Rb2Au6SnSi [R3m] by DFT-LDA (remark: doubtful: it includes the strain energy of another functional's geometry) => energy of mixing from RbAu3Si and RbAu3Sn in the R3m structure -6.173 meV/atom